Crystal	Symmetry	Case	Theory	Result
Ti₃ReAl₂	P3̄m1	-	r2SCAN meta-GGA	volume 15.5 Å³ per atom
LiNi5O6	C2/m	(131) surface, slab: large	RPBE	adsorption energy of OH by RPBE 0.88 eV; adsorption energy of OOH by RPBE 3.83 eV; adsorption energy of OH less that of OOH by RPBE -2.95 eV